potassium manganese trichloride [P6₃22, no. 182] was studied in r2SCAN+U, where its cell volume per atom equals 30 A^3/atom. Mg₂Ga [P-62c, no. 190] was studied in PET-MAD corrected by r2SCAN, where its melting enthalpy normalized to the cold crystal's volume equals 0.82 kJ/cm³. Rb₃InHfO₅ [C2/m, no. 12] was studied in DFT (r2SCAN), where its ρ equals 6.41 g/cm³ and its crystal binding energy relative to isolated atoms equals 4.72 eV atom⁻¹. Within DFT (r2SCAN), ScMnC₂ [P6₃/mmc, no. 194] (without spin polarization) is found to have a shear elastic modulus of 136 GPa and an E-modulus of 339 GPa. scandium monophosphide [F-43m, no. 216] was studied in hybrid DFT (HSE06), where its magnetic moment per atom equals 0.0 μB per atom. BiMnTe2I [R3m] was studied in r2SCAN+rVV10, where its magnetic moment per atom equals 0.0 μB per atom. Co2NiPt [P42/mmc] was studied in DFT (r2SCAN), where its energy by which FM order is favored over the best competing order equals 164 meV per magnetic atom. Within r2SCAN+rVV10, AgI₇Br₂ [C2, no. 5] is found to have a magnetic moment per atom of 0.0 μB per atom.